With DFT-HSE06, we obtain for a Bi dopant on a Sn site (next to 2 Ag and 5 Au) in orthorhombic Au₇AgIn₆Sn₂ [Pmm2] (1-in-4 replacement) (remark: doubtful) a substitution energy E_sub of 0.1 eV.
With SOGGA, we obtain for a Pd dopant on a Ni site in tetragonal Ni₂GaSi [P4/mmm] (1-in-16 replacement) (remark: doubtful: it includes the strain energy of another functional's geometry) a substitution energy E_sub of 0.3 eV.
Calculations on In substituting for Mg in MgYAu2 [P63/mmc] (1 in 8) with mBEEF (remark: doubtful: it includes the strain energy of another functional's geometry) yield a substitution energy E_sub of 0.2 eV.
Calculations on Ta substituting for In in Ni3In [P63/mmc] (1 in 6) with PET-OMat-S (machine-learned potential) yield a substitution energy E_sub of -1.3 eV.
Calculations on a Mn dopant on a Cu site in tetragonal ScNiCu [I4mm] (1-in-9 replacement) with DFT-HSE06 (remark: doubtful: the cells may be in different spin or electronic states, so their differences needn't come from the stated change) yield a substitution energy E_sub of -1.7 eV.
Calculations on an Au dopant on an Ag site (next to 4 Ag, 5 Co and 3 Cu) in monoclinic Co₂Ag₂Cu₃ [Cm] (1-in-10 replacement) with DFT-HSE06 (remark: doubtful: it includes the strain energy of another functional's geometry) yield a substitution energy E_sub of -0.9 eV.
With DFT-HSE06, we obtain for a Ga dopant on an Al site in trigonal SrInAlGe₂ [P3m1] (1-in-9 replacement) a substitution energy E_sub of 0.2 eV.
Calculations on a Sc dopant on an Yb site (20-fold site) in monoclinic YbCuAl₂ [C2/m] (1-in-9 replacement) with N12 (remark: doubtful: it includes the strain energy of another functional's geometry) yield a substitution energy E_sub of 0.3 eV.